First-principles data

| crystal | theory | remark | thermochemical threshold E_th(0 K) [eV] |
|---|---|---|---|
| gas-phase DEA reaction YHCl2 + e⁻ → YCl2 + H⁻ | CCSD(T)//ωB97X-D3(BJ) | not checked against measurements | 2.30 |
| the gas-phase dissociative ionization e⁻ + CCl4 → CCl3 + Cl⁺ + 2 e⁻ | r2SCAN-D4//ωB97X-D3(BJ) | - | 15.73 |
| gas-phase dissociative ionization e⁻ + SiMe(OMe) → Si(OMe) + CH3⁺ + 2 e⁻ | ωB97M-V//ωB97X-D3(BJ) | not checked against measurements | 12.96 |
| gas-phase DEA reaction CH2Cl + e⁻ → CH2 + Cl⁻ | B2GP-PLYP-D3(BJ)//ωB97X-D3(BJ) | not checked against measurements | 0.47 |